## beta-Ga$_2$O$_3$, O self-interstitial next to an Al-on-Ga substitution ($\mathrm{O_{i}}$–$\mathrm{Al_{Ga}}$), charge +1, at a 6-fold site of Ga and a 3-fold site of O, C1 symmetry, local vibrational mode: the only one, mainly a stretch of O-O
DFT-r2SCAN results
remark: its lab check passed, but had no case like this
harmonic ¹⁶O → ¹⁸O isotope shift for the defect O atom: -34.0 cm^-1
isotopic shift in harmonic frequency on substituting ¹⁸O for ¹⁶O at a site 1.33 Å from the defect's O: -31.3 cm^-1

## GaN, N vacancy defect next to a S-on-N substitution (VN–SN), charge +1, C1 symmetry, local vibrational mode: the highest of 3, in a phonon gap
DFT-r2SCAN results
remark: its lab check passed, but had no case like this
harmonic isotope shift for ³²S → ³⁴S at the S atom of the defect: -9.1 cm^-1

## GaP, Si-on-Ga substitution next to a N-on-P substitution (SiGa–NP), charge -1, Cs symmetry, local vibrational mode: the 8th highest of 8, in a phonon gap
DFT-r2SCAN results
remark: its lab check passed, but had no case like this
harmonic vibrational frequency shift on substituting ³⁰Si for the defect's ²⁸Si: -1.4 cm^-1

## ZnO, S-on-O substitution next to an Ag-on-Zn substitution (SO–AgZn), charge 0, nearly C3v symmetry, local vibrational mode: the 2nd highest of 3, in a phonon gap
DFT-r2SCAN results
remark: its lab check passed, but had no case like this
harmonic isotope shift for ³²S → ³⁴S at the S atom of the defect: -7.5 cm^-1

## zinc-blende GaAs (F-43m), N on As's site next to S on As's site, charge +1, Cs symmetry, local vibrational mode: the 2nd highest of 3
DFT-r2SCAN results
remark: the cell may be too small
harmonic wavenumber shift Δν for ¹⁵N-for-¹⁴N substitution at the defect's nitrogen atom: -14.2 cm^-1

## 4H-SiC, vanadium-on-Si substitution next to a Mg-on-Si substitution, 4H polytype, charge +1, Cs symmetry, local vibrational mode: the highest of 4, mostly of atoms other than the defect's Mg, in a phonon gap
DFT-r2SCAN results
remark: its lab check passed, but had no case like this
²⁴Mg → ²⁶Mg isotope shift of the harmonic frequency (defect Mg atom substituted): -1.7 cm^-1

## HfZrO$_4$ (Pc, no. 7), Sc-on-Hf substitution next to a C-on-O substitution (ScHf–CO), polar orthorhombic phase, Hf and Zr in alternate (001) planes, charge -1, at a 3-fold site of O, C1 symmetry, local vibrational mode: the only one, mainly a stretch of O-C
DFT-r2SCAN results
remark: its lab check passed, but had no case like this; may lie within the host's longitudinal optical band
Δω$_{harm}$ (¹²C→¹³C at defect C): -19.0 cm^-1
¹⁶O → ¹⁸O isotope shift of the harmonic frequency for an O atom 1.52 Å from the defect C atom: -9.6 cm^-1

## ferroelectric orthorhombic HfO$_2$, Si-on-Hf substitution next to a Si-on-Hf substitution (SiHf–SiHf), charge -2, C1 symmetry, local vibrational mode: the 4th highest of 7
DFT-r2SCAN results
remark: its lab check passed, but had no case like this
harmonic isotope shift for ²⁸Si → ³⁰Si at both Si atoms of the defect: -8.2 cm^-1

## α-Al2O3 (R-3c), Y on Al's site next to interstitial O, charge +1, C1 symmetry, local vibrational mode: the only one, mainly a stretch of O-O
DFT-r2SCAN results
remark: its lab check passed, but had no case like this
harmonic ¹⁶O → ¹⁸O isotope shift for the defect O atom: -30.5 cm^-1
isotopic shift in harmonic frequency on substituting ¹⁸O for ¹⁶O at a site 1.35 Å from the defect's O: -30.6 cm^-1

## InP, Si-on-In substitution next to an O-on-P substitution (SiIn–OP), charge 0, Cs symmetry, local vibrational mode: the 6th highest of 8, in a phonon gap
DFT-r2SCAN results
remark: its lab check passed, but had no case like this
harmonic ¹⁶O → ¹⁸O isotope shift for the defect O atom: -3.3 cm^-1
harmonic vibrational frequency shift on substituting ³⁰Si for the defect's ²⁸Si: -0.8 cm^-1

## α-quartz GeO$_2$, P-on-Ge substitution (PGe), charge +1, C2 symmetry, local vibrational mode: the 2nd highest of 9, mainly a stretch of O-P
DFT-r2SCAN results
remark: its lab check passed, but had no case like this
¹⁶O → ¹⁸O isotope shift of the harmonic frequency for an O atom 1.54 Å from the defect P atom: -12.4 cm^-1

## MgO, Sc-on-Mg substitution next to a B-on-Mg substitution (ScMg–BMg), charge +1, Cs symmetry, local vibrational mode: the highest of 3
DFT-r2SCAN results
remark: its lab check passed, but had no case like this
change in harmonic wavenumber when the defect's boron-11 atom is replaced by boron-10: 26.3 cm^-1

## hexagonal La$_2$O$_3$ (P-3m1, no. 164), O self-interstitial next to H in an interstitial position ($\mathrm{O_{i}}$–$\mathrm{H_{i}}$), charge -1, at a 6-fold site of O, C2h symmetry, local vibrational mode: the 4th highest of 5
DFT-r2SCAN results
remark: its lab check passed, but had no case like this; the structure may be metastable in r2SCAN
harmonic ¹⁶O → ¹⁸O isotope shift for the defect O atom: -21.4 cm^-1
¹⁶O → ¹⁸O isotope shift of the harmonic frequency for an O atom 1.17 Å from the defect H atom: -21.7 cm^-1

## cubic Y$_2$O$_3$, Si-on-Y substitution (SiY), charge +2, C1 but nearly C2 symmetry, local vibrational mode: the 3rd highest of 4
DFT-r2SCAN results
remark: its lab check passed, but had no case like this
harmonic vibrational frequency shift on substituting ³⁰Si for the defect's ²⁸Si: -10.5 cm^-1
¹⁶O → ¹⁸O isotope shift of the harmonic frequency for an O atom 1.69 Å from the defect Si atom: -17.5 cm^-1

## h-BN (P63/mmc), O on N's site next to interstitial H, at the measured lattice, charge 0, Cs symmetry, local vibrational mode: the only one, mainly a stretch of B-H
DFT-r2SCAN results
H→D isotope shift of the defect's harmonic vibrational frequency: -706.6 cm^-1
ν(H)/ν(D) (harmonic, H → D at the defect): 1.364
isotopic shift of the harmonic frequency on replacing ¹¹B with ¹⁰B at one site 1.19 Å from the H atom of the defect: 8.9 cm^-1

## m-ZrO$_2$, La-on-Zr substitution next to a C-on-O substitution (LaZr–CO), charge 0, at a 4-fold site of O, C1 symmetry, local vibrational mode: the highest of 2, mainly a stretch of O-C
DFT-r2SCAN results
remark: its lab check passed, but had no case like this
Δω$_{harm}$ (¹²C→¹³C at defect C): -23.4 cm^-1
¹⁶O → ¹⁸O isotope shift of the harmonic frequency for an O atom 1.40 Å from the defect C atom: -24.6 cm^-1